{"formula": "amorphous form of InGaZnO4", "case": "In atom (bonded to 6 O at 2.09 to 2.37 Å), defect-free, melt-quenched sample 4", "xc": "r2SCAN", "remark": "such values missed their lab check, which had only other elements; a learned potential made the glass", "quadrupole coupling constant C_Q of ¹¹⁵In [MHz]": 230, "quadrupolar asymmetry": 0.63}
{"formula": "amorphous SiO2 with 4.1 OH per 100 Å² of surface", "case": "reaction O-H* + BuCHCH2 → O-(BuCHCH2·H)* (BuCHCH2 = 1-hexene), cell footprint 1.45 nm², gas pressure set to 10 Pa", "xc": "transition-state theory on optB88-vdW//r2SCAN+rVV10", "remark": "r2SCAN+rVV10 missed its lab check on sticking probabilities; a higher saddle may lie on the way; an unconfirmed saddle; an upper limit; from a constrained structure, not a true saddle; one patch of a glass that a learned potential made; the product can fall back, so it assumes a further step that takes 1 s; the slab has a lower form", "log10(r_net / s⁻¹) per site at 150 °C, competing reactions neglected": -6.7, "log10(r_net / s⁻¹) per site at 250 °C, competing reactions neglected": -5.5, "log10(r_net / s⁻¹) per site at 350 °C, competing reactions neglected": -5.0, "log10(r_net / s⁻¹) per site at 450 °C, competing reactions neglected": -6.1}